Compound	Symmetry	Case	Functional	Remark	Result
Bi5SbTe9	-	sheet, in-plane εxx = εyy = +1%	PBEsol	-	mean nearest-neighbor separation 3.064 angstrom; vertical distance between the top and bottom atoms 7.446 angstrom; shortest Sb–X distance (X in the first shell) 2.961 angstrom; maximum first-shell Sb–neighbour separation r_max 3.193 angstrom
CHfNV	R3m	(0001) biaxial strain, ε∥ = -1.5%, ε⊥ = 0	PBEsol	-	mean nearest-neighbor separation 2.113 angstrom; shortest Hf–X distance (X in the first shell) 2.199 angstrom; maximum first-shell Hf–neighbour separation r_max 2.207 angstrom
AgCo3	P-6m2	keeping the Co3Pd lattice	PBEsol	-	mean nearest-neighbor separation 2.416 angstrom; Ag-site bond length averaged over the 12 nearest neighbours 2.618 angstrom
HfN6Ta3Ti2	Pmm2	+1.5% [001] uniaxial strain, lateral dimensions fixed	PBE	-	mean nearest-neighbor separation 2.178 angstrom; shortest Ti–X distance (X in the first shell) 2.144 angstrom; maximum first-shell Ti–neighbour separation r_max 2.298 angstrom
Co4Nb2TaTi	Amm2	keeping the TiTaNb2Ru4 lattice	PBEsol	-	mean nearest-neighbor separation 2.602 angstrom; avg. 1NN shell distance (Co site) 2.862 angstrom
La2CrO6	I-42m	on the lattice of La2MoO6	PBEsol	doubtful	mean nearest-neighbor separation 2.000 angstrom; Cr-site bond length averaged over the 4 nearest neighbours 1.652 angstrom
θ-Al2O3	C2/m	+3% biaxial strain in the (001) plane, other dimensions held	PBEsol	-	mean nearest-neighbor separation 1.816 angstrom; shortest O–X distance (X in the first shell) 1.776 angstrom; maximum first-shell O–neighbour separation r_max 2.055 angstrom
Ag11CuSn4	Pmm2	(001) biaxial strain, ε∥ = +2.4%, ε⊥ = 0	PBE	-	mean nearest-neighbor separation 2.984 angstrom; shortest Sn–X distance (X in the first shell) 2.963 angstrom; maximum first-shell Sn–neighbour separation r_max 3.140 angstrom